DFT results

RPBE//r2SCAN+rVV10 run on alpha-cristobalite SiO2 (101) surface, single silanol coverage 4.9 /nm², reaction O-Hf(NEtMe)3* + H2S → O-Hf(NEtMe)2(SH)* + HNEtMe (co-reactant's ligand exchange; following O-H* + Hf(NEtMe)4 → O-Hf(NEtMe)3* + HNEtMe; the grafted Hf is bonded to one O and one OH of the surface), 1.63 nm² surface cell (remark: not checked against measurements) finished: adsorption energy of the reactant before it reacts (negative values mean binding) = 0.08 eV, energy of reaction between isolated reactants and isolated products = -0.68 eV, reaction energy at the most stable site found, from separated reactants to separated products = -0.99 eV, energy change from separated reactants to products still adsorbed on the surface = -0.16 eV, ΔE_des of the gaseous product = -0.52 eV
r2SCAN meta-GGA run on amorphous oxide with a metal composition of In:Ga:Zn = 4:1:1, O atom (of a hydroxyl; neighbours Zn at 2.05 Å (which has 4 O), In at 2.16 Å (6 O), In at 2.16 Å (6 O); H at 1.015 Å; 1.01 Å from the defect) at interstitial H (charge +1; as a hydroxyl; nearest metals Zn at 2.2 Å, Zn at 2.3 Å, In at 2.7 Å, In at 2.7 Å and In at 2.8 Å) (remark: not checked against measurements; a learned potential made the glass; includes a lasting rearrangement of the glass; without the cell's charged background, about 0.2 eV higher per unit of positive charge; with the core hole its sign may differ) finished: initial-state O 1s core-level shift (CLS) from the mean O binding energy in the defect-free film = 0.63 eV, initial-state O 1s core-level binding energy shift relative to the same atom in the defect-free structure = 0.66 eV
ωB97M-V//ωB97X-D3(BJ) run on gas-phase ion-pair formation e⁻ + AlMe(acac) → AlMe⁺ + acac⁻ + e⁻, acac: acetylacetonato (remark: not checked against measurements) finished: minimum energy thermochemically required for the reaction at 0 K = 8.88 eV
BEEF-vdW on rescaled rev-vdW-DF2 geometries run on Cl-doped Pt(111) (one substitutional dopant, site 4.6 Å below the surface) (remark: the same calculation in rev-vdW-DF2 missed its lab check on pure metals) finished: formation energy of substitutional Cl on the Pt site relative to HCl(g) − 1/2 H2(g) and Pt(s) = 3.38 eV
r2SCAN with a full core hole run on low-density non-crystalline InGaZnO4 (mass density 5.53 g/cm³), O atom (of a hydroxyl; neighbours In at 2.09 Å (which has 5 O), In at 2.14 Å (6 O), In at 2.52 Å (7 O); H at 0.996 Å; 1.0 Å from the defect) at interstitial H (charge +1; as a hydroxyl; nearest metals Zn at 2.5 Å, In at 2.6 Å, In at 2.6 Å, In at 2.7 Å and Ga at 2.9 Å) (remark: such values missed their lab check; a learned potential made the glass) finished: O K-edge NEXAFS onset shift referenced to the same atom without the defect = 1.82 eV, change in oxygen K-edge X-ray absorption centroid energy from that of the same atom without the defect = 1.31 eV
r2SCAN meta-GGA run on Cu (space group No. 225), Mo-P complex formed by replacing two Cu atoms with one Mo and one P, supercell of 108 sites, pair distance 4.46 Å, ideal sites 4.37 Å apart, 2 shared host neighbours finished: minimum P-Cu distance = 2.49 Å, displacement of P from the ideal lattice site = 0.06 Å
RPBE run on 2H-MoS2 (space group No. 194), N incorporated on the S sublattice adjacent to Nb incorporated on the Mo sublattice, 2H polytype, at the measured lattice, charge 0, Cs symmetry, local vibrational mode: the 3rd highest of 4 finished: ν_harm = 537 cm⁻¹
harmonic transition-state theory on r2SCAN+rVV10//rev-vdW-DF2 run on the reaction Al(C2H5)2(acac)* → Al(C2H5)2* + acac* on Al-terminated θ-CuAl2(001), acac: acetylacetonate (remark: the same calculation in rev-vdW-DF2 missed its lab check on barriers; the surface itself rearranges; DFT didn't follow the whole path) finished: decadic logarithm of the forward rate coefficient in s⁻¹ at 200 °C = 1.9, decadic logarithm of the forward rate coefficient in s⁻¹ at 300 °C = 4.0, decadic logarithm of the forward rate coefficient in s⁻¹ at 400 °C = 5.4, log10(k_rev/s⁻¹) at 300 °C, per site at unit coverages = 6.0, log10 of the reactive sticking probability at 300 °C = 0.0
r2SCAN+rVV10 run on bare W(110), pentanenitrile adsorbed, 1.13 nm² cell finished: adsorption energy of the intact molecule, negative when bound = -4.14 eV
PBE0-D3(BJ) run on the gas-phase reaction RuCp(dmpd) → RuCp + dmpd, dmpd: 2,4-dimethylpentadienyl finished: shortest Ru–C bond distance to the departing ligand in the reactant = 2.146 Å, largest Ru-C separation between the centre and the leaving ligand in the reactant = 2.172 Å, total Mayer-Wiberg bond order to the leaving ligand = 2.10, net Bader charge on the leaving group in the reactant = -0.38 e, electronic dissociation energy with fragments kept at their geometries in the reactant = 659 kJ mol⁻¹
r2SCAN ΔSCF run on zincite (OZn), Cu incorporated on the Zn sublattice adjacent to Sn incorporated on the Zn sublattice, charge +1, atom: O with 1 Sn at 1.95 Å, 2 Zn at 2.01 Å and 1 Cu at 2.31 Å, 2.0 Å from the defect (remark: such values missed their lab check) finished: O 1s core-level shift (CLS) referenced to the ideal bulk crystal = 0.88 eV, O 1s BE shift due to initial-state effects, relative to the perfect lattice = 1.07 eV, screening contribution to the O 1s binding-energy shift with respect to the pristine crystal = -0.19 eV
DLPNO-CCSD(T)/CBS//B3LYP-D4 plus ωB97M-V/SMD solvation with no outer waters run on reaction [Ag(H2O)5]⁺ + C2H4NO2⁻ ⇌ [Ag(C2H4NO2)(H2O)3] + 2 H2O in aqueous solution, ligand, in any protonation state: glycinate (remark: the same calculation in ωB97M-V/SMD missed its lab check; the method's mean absolute error on like measurements is 9.5 log units; a structure keeps a stray imaginary mode) finished: log10 K_assoc at T = 25 °C = 8.4
PBE0-D3(BJ)//ωB97X-D3(BJ) run on MoOClBr → MoClBr + O (gas phase) (remark: not checked against measurements) finished: bond dissociation energy D_0 = 6.43 eV
r2SCAN+rVV10 run on free-standing HfO2 slab (parent phase: cubic Fm-3m, orientation: (110), cation layers: 7), clean slab with symmetry constraints (remark: not checked against measurements; keeps its phase only while its symmetry is held; the k-mesh can miss a band edge) finished: energy from the valence band maximum to the vacuum level (average of both surfaces) = 5.05 eV, electron affinity χ (two-surface average) = 1.52 eV, theoretical VBM–CBM gap (counting any surface states) = 3.5 eV
RPBE ΔSCF on r2SCAN+rVV10 geometries run on adsorbate-free Ir (111) facet, O atom (bonded to H and O, and to Ir of the surface) of intact adsorbed H2O2, coverage 0.98 × 10¹⁴ cm⁻² (remark: not checked against measurements; at best metastable, as a reacted form is lower) finished: O 1s binding energy plus the adsorbate-free surface's work function, minus the 1s binding energy of O bonded to H and O in gas-phase H2O2 = -2.43 eV
r2SCAN-D4//ωB97X-D3(BJ) run on reactant complex of the gas-phase oxidative addition Rh(C2H4)Cp + CH3OH → RhH(C2H4)(CH3O)Cp, spin multiplicity 1 (remark: not checked against measurements) finished: relative enthalpy at 298 K (vs. separated reactants) = -71.6 kJ mol⁻¹
ωB97M-V//r2SCAN+rVV10 run on enolic acetylacetone molecule adsorbed on a clean MgO(100) slab, coverage 0.71 per nm², reacted: split into C5H7O2 (on Mg) and H (on O), 1 O-H bond opened (remark: other products may be lower) finished: reaction energy for chemisorption from the gas, with reaction at the surface (negative = exothermic) = -1.49 eV
LAK on r2SCAN geometries run on amorphous In-Ga-Zn oxide (In:Ga:Zn = 2:3:1), O atom (neighbours Ga at 2.05 Å (which has 5 O), In at 2.14 Å (5 O), In at 2.16 Å (6 O), In at 2.25 Å (4 O); 5.12 Å from the defect) at an O vacancy holding one H (charge 0; as H on metal; the missing O was bonded to 1 In and 2 Ga; nearest metals In at 2.0 Å, Zn at 2.2 Å, In at 3.1 Å, Ga at 3.2 Å and Ga at 3.2 Å) (remark: not checked against measurements; a learned potential made the glass; this form is never the stable one in HSE06) finished: ¹⁷O a_iso = -68.7 MHz, smallest-magnitude principal component of the oxygen-17 hyperfine interaction = -57.0 MHz, ¹⁷O hyperfine principal value (intermediate in magnitude) = -57.2 MHz, largest-magnitude principal component of the oxygen-17 hyperfine interaction = -91.9 MHz
r2SCAN+rVV10 run on metal-ferroelectric-metal stack of (111)-oriented Pca2_1 ZrO2 and Ni(111) electrodes at zero bias, single-domain film of 6 cation layers, sharp interfaces, fcc Ni electrodes strained to the film lattice, P relative to cubic fluorite (remark: not checked against measurements) finished: out-of-plane polarization at the film center normalized to the bulk value = 105 %
DFT (PBEsol) run on polar orthorhombic (Pca21) HfO2 with Y on 6.25% of the cation sites and compensating vacancies on 1.56% of the O sites, (001) film, εxx = εyy = -1%, single SQS cell (Hf30Y2O63) (remark: not checked against measurements) finished: average clamped static dielectric constant = 21.5, static dielectric constant normal to the film at fixed strain = 22.5, direction-averaged optical permittivity = 5.07, static relative permittivity εr along the long axis a at constant strain = 19.1, εb at fixed strain (static) = 22.9, static dielectric tensor component ε33 at fixed strain, with 3 along the polar axis c = 22.5
harmonic transition-state theory on RPBE//rev-vdW-DF2 run on the reaction SiH3Br* → SiH2Br* + H* on Si-terminated tetragonal MoSi2(112) finished: log10(k_rev/s⁻¹) at 300 °C, per site at unit coverages = -1.7, log10 of the reactive sticking probability at 300 °C = -9.5
harmonic transition-state theory on r2SCAN+rVV10//rev-vdW-DF2 run on the reaction HCl* → Cl* + H* on Al-terminated Al3Ti(110) (remark: the same calculation in rev-vdW-DF2 missed its lab check on barriers) finished: decadic logarithm of the forward rate coefficient in s⁻¹ at 200 °C = 10.7, decadic logarithm of the forward rate coefficient in s⁻¹ at 300 °C = 10.9, decadic logarithm of the forward rate coefficient in s⁻¹ at 400 °C = 11.0, log10(k_rev/s⁻¹) at 300 °C, per site at unit coverages = 0.0, log10 of the reactive sticking probability at 300 °C = -0.9
optB88-vdW//rev-vdW-DF2 run on ZnI2 adsorbed on Mo(110) (remark: the same calculation in rev-vdW-DF2 missed its lab check on binding energies; a bond is so stretched that an adsorbate may be little more than its pieces; some starts fell apart, so it may be short-lived) finished: free energy of adsorption with harmonic vibrational contributions at 200 °C and 10 Pa = -2.44 eV, free energy of adsorption with harmonic vibrational contributions at 300 °C and 10 Pa = -2.20 eV, free energy of adsorption with harmonic vibrational contributions at 400 °C and 10 Pa = -1.95 eV
rev-vdW-DF2 run on the reaction Ti(NH2)Cl* → Ti(NH)Cl* + H* on N/Ti-terminated TiN(100) (remark: this method puts whole depositions too far uphill) finished: energy change of the surface reaction, each species adsorbed on its own = 0.68 eV
DFT-LDA run on wurtzite GaN with Gd on 4.17% of the cation sites, stress-free, one quasi-random Ga46Gd2N48 cell (remark: the same calculation in HSE06 missed its lab check; 4f levels left out) finished: theoretical VBM–CBM gap (counting any defect levels) = 2.1 eV
optB88-vdW//rev-vdW-DF2 run on reaction Rh(acac)(CO)2* + H* → Rh(CO)2* + Hacac* on Rh(211), Hacac: acetylacetone (enol), acac: acetylacetonate (remark: the same calculation in rev-vdW-DF2 missed its lab check) finished: activation energy Ea (reference: reactants adsorbed separately) = 0.86 eV
CCSD(T)//ωB97X-D3(BJ) run on reaction Ni(NH2)2(g) + e⁻ → Ni(NH2)⁺(g) + NH2⁻(g) + e⁻ (remark: not checked against measurements) finished: minimum energy thermochemically required for the reaction at 0 K = 10.28 eV
DFT-LDA run on 4-layer stack of BN in Ab Bc Ca Ab stacking, stacking written from the bottom layer up, anion sites capitalized, field-effect doping with two symmetric gates, 300 K electronic temperature, no relaxation upon doping, top vacuum referenced to bottom vacuum, both extrapolated to the midpoint between the two surface atomic planes (remark: the same calculation in r2SCAN+rVV10 missed its lab check) finished: potential jump when doped with 3×10¹³ h⁺/cm² = 26.0 mV, potential jump when doped with 1×10¹³ h⁺/cm² = 180.9 mV, potential jump when doped with 0.3×10¹³ h⁺/cm² = 359.1 mV, electrostatic potential step Δφ in the undoped limit = 446.0 mV
r2SCAN meta-GGA run on Al-substituting Mn at the [001] symmetric tilt Σ5 (310) grain boundary in CsCl-type IrAl, areal solute density 1/0.85 nm⁻² (remark: not checked against measurements) finished: Rice-Wang change in work of separation per solute atom, solute at its most stable site on either fracture surface (negative if embrittling) = 0.30 eV, change in ideal work of separation per area, solute in its most stable free-surface site on either side = 0.06 J/m2, E_seg^FS (substitutional in bulk IrAl → lowest-energy site on either fracture surface, negative = bound) = 0.25 eV
r2SCAN+rVV10 run on unsupported ultrathin film of alpha-phase Al2O3 (corundum, R-3c) consisting of 8 cation layers parallel to (0001), indices referred to a 4.8 × 4.8 × 13.0 Å cell, 1 O adsorbed as peroxide per 20 Å² surface cell on each side (remark: not checked against measurements) finished: surface energy γ (mean of both faces, relative to the crystal and free O2 at 0 K) = 2.8 J/m2, E_rel (refs. bulk R-3c α phase and free O2, 0 K) = 419.4 meV per cation, energy change on O2 uptake by the bare film to form peroxide, per oxygen atom added (negative if favored) = 0.733 eV, absolute electrostatic potential energy difference between the vacuum regions on either side of the slab = 0.00 eV, ionisation energy minus that of the adsorbate-free film (taken from the bulk valence band edge, mean of both sides) = 0.82 eV
PBE0-D3(BJ) run on gaseous Rh(allyl)(CO)3 finished: total dipole moment = 2.09 D, highest occupied molecular orbital (HOMO) energy = -6.55 eV, theoretical HOMO-LUMO energy gap = 5.56 eV, zero point energy = 250.1 kJ mol⁻¹, standard-state entropy at 298 K = 443 J/(mol K), harmonic vibrational frequency of the most intense IR band = 2119 cm⁻¹
r2SCAN+rVV10 run on clean Si(001)-2x1 with its in-plane lattice constant changed by −3.0%, reaction Pb (adatom) + Si (top layer) → Pb (top layer) + Si (adatom) (an adatom's exchange into the top layer), 2.22 nm² surface cell finished: ZPE contribution to the reaction energy ΔE = -0.01 eV